Calculated properties

* SiH₃ adsorbed on the Mo(321) surface precovered with 3.0 × 10^14 (CH₃)₃CN/cm², 1.67 nm² cell: rev-vdW-DF2 (remark: this method missed its lab check on clean surfaces; the layer has a lower arrangement that the search missed; the search may have missed a lower arrangement of the layer; the clean surface's cell may differ in width) change in adsorption energy relative to the clean surface (positive = weaker binding) -0.15 eV
* N(ads) on Ir(111) precovered with C5H5 at 1.9 groups/nm², 1.61 nm² cell: optB88-vdW//rev-vdW-DF2 (remark: the same calculation in rev-vdW-DF2 missed its lab check on clean surfaces; the layer has a lower arrangement that the search missed; the clean surface's cell may differ in width) change in adsorption energy relative to the clean surface (positive = weaker binding) 0.05 eV
* CH₂* on Ru(0001) bearing 1.9 pre-adsorbed 1,3-cyclohexadiene (chd) molecules per nm², 1.59 nm² cell, chd: 1,3-cyclohexadiene: optB88-vdW//rev-vdW-DF2 (remark: the same calculation in rev-vdW-DF2 missed its lab check on clean surfaces; the clean surface's cell may differ in width) change in adsorption energy relative to the clean surface (positive = weaker binding) 0.15 eV